Computed values

Formula, Case, Functional, Remark, Ionization potential [eV]
AlS, "substitutional Cd impurity at the Al site in a sheet, on 1 of 18 sublattice sites", HSE06, doubtful, 6.6